Task: estimate the r2SCAN+rVV10 result for Zn$_2$SnO$_3$(CO$_3$) in P-1.
Answer: volumetric mass density 5.53 g cm⁻³, energy relative to competing phases 91 meV/atom and E$_{coh}$ per atom 4.80 eV per atom

Q: What does DFT (r2SCAN) give for the (10-11) surface of Cr2N in P-31m?
A: The surface energy per unit area is 1.99 J m⁻².